First-principles data

Calculations on the second intermediate in the aqueous cleavage of the Si-O bond of Si(OH)3-OB(OH)2 (a cluster model of borosilicate glass) by HF2⁻ (3 further explicit waters, etchant at 1 mol/L, associative path; at this point: adduct) with ωB97M-V/SMD//B3LYP-D4 yield a Wiberg bond index of the Si–O bond to the leaving group of 0.32, a net atomic charge of the silicon centre from intrinsic atomic orbitals of 1.94 e, an IAO partial charge of the leaving oxygen atom of -0.73 e and a Si–F Wiberg index for the newly created bond of 0.53. With transition-state theory on HSE06-D3(BJ)//r²SCAN+rVV10, we obtain for the reaction O-H* + Hf(NMe2)4 → O-Hf(NMe2)3* + HNMe2 (Hf(NMe2)4 = tetrakis(dimethylamido)hafnium) at a full inhibitor layer of ethanol (bound by EtOH + OH* → C2H5O* + H2O; 5.9 per nm²) on amorphous HfO₂ film surface with an areal OH density of 6.7/nm² (10 Pa gas pressure, 1.19 nm² cell) (remark: not checked against measurements; a lower path may exist; from a constrained structure, not a true saddle; one patch of a glass that a learned potential made; the final products' energy is unknown; with estimated vibrations) a log10 of the net rate per site in s⁻¹ at 150 °C, for this reaction in the absence of competing ones of -47.9, a log10 of the net rate per site in s⁻¹ at 250 °C, for this reaction in the absence of competing ones of -39.8 and a log10 of the net rate per site in s⁻¹ at 350 °C, for this reaction in the absence of competing ones of -34.3. Calculations on a Si dangling bond (backed by three O) near the interface of nitrided SiO2 on Si0.75Ge0.25(110) strained to Si (6.1 Å into the amorphous SiO2 from interface 1, total charge 0, reaction: Si• + H2 → Si-H + H) with LC-ωPBE (remark: one path at one site in one model; the same calculation in HSE06 missed its lab check) yield a ΔEIS vs. DB⁰ + H₂(g) of 0.04 eV, a transition-state energy, ETS, with the bare neutral dangling bond and H₂ in the gas phase as the energy zero of 0.56 eV, a final-state energy, EFS, with the bare neutral dangling bond and H₂ in the gas phase as the energy zero of 0.32 eV and a reaction energy from isolated reactants to isolated products of 0.28 eV. Calculations on aniline adsorbed on dried amorphous SiO2, with strained, exposed Si and 1.4 free OH per nm² (non-dissociative adsorption, θ = 0.69 nm⁻²) with r²SCAN+rVV10 (remark: one small patch, and a learned potential made the glass; the surface is metastable, as it has a lower form) yield a shortest adsorbate–surface N–Si distance of 1.92 Å, a largest adsorption-induced change in C-N bond length of 0.077 Å, a largest change in C–C bond distance upon adsorption of -0.013 Å and a largest adsorption-induced change in N-H bond length of 0.012 Å. With harmonic transition-state theory on rev-vdW-DF2, we obtain for the elementary step CH₂C(C)CH* + O* → CH₂C(C)C* + OH* on Ru(0001) (remark: this method missed its lab check on barriers) a 200 °C forward rate constant per site at unit coverages, log10(k/s⁻¹) of -4.8, a 300 °C forward rate constant per site at unit coverages, log10(k/s⁻¹) of -1.6, a 400 °C forward rate constant per site at unit coverages, log10(k/s⁻¹) of 0.6 and a log10 of the reverse rate coefficient in s⁻¹ per surface site at 300 °C, for unit coverages of the reacting species of 5.7. With r²SCAN, we obtain for a Zn atom (bonded to 4 O; 2.64 Å from the defect) at interstitial H (charge +1; as a hydroxyl; nearest metals Ga at 2.5 Å, Ga at 2.5 Å, Zn at 2.6 Å, Zn at 2.9 Å and Ga at 3.1 Å) in amorphous gallium-zinc oxide (5:1 Ga:Zn) (remark: such values missed their lab check; a learned potential made the glass) a ⁶⁷Zn NMR quadrupolar coupling parameter C_Q of -17.2 MHz and an asymmetry parameter of the nuclear quadrupole interaction of 0.61. With harmonic transition-state theory on r²SCAN+rVV10//rev-vdW-DF2, we obtain for the elementary step MoF₆* + Zn* → MoF₅* + ZnF* on Mo(110) (remark: the same calculation in rev-vdW-DF2 missed its lab check on barriers; an adsorbed state has a lower form, perhaps behind a barrier; only an estimate, as no saddle converged; further bonds break past the saddle) a 200 °C forward rate constant per site at unit coverages, log10(k/s⁻¹) of 6.5, a 300 °C forward rate constant per site at unit coverages, log10(k/s⁻¹) of 7.9 and a 400 °C forward rate constant per site at unit coverages, log10(k/s⁻¹) of 8.8. With optB88-vdW//rev-vdW-DF2, we obtain for the surface reaction PH_ads → H_ads + P_ads on the Si termination of IrSi(011) (cell parameters b < a < c) (remark: the same calculation in rev-vdW-DF2 missed its lab check) an activation barrier relative to the adsorbed reactant of 0.30 eV.